Compound	Space group	Functional	Remark	E − E_pyrite [meV per atom]
RhSe2	P63/mmc	PET-OMAD-S (machine-learned potential)	doubtful: it includes the strain energy of another functional's geometry	311.7